DFT results

Q: What does MACE-MPA-0 (machine-learned potential) give for cubic CsS2O6 [Fd-3m, #227]?
A: The frequency of the lowest Γ-point optical mode (negative values denote imaginary frequencies) is -507.3 cm^-1.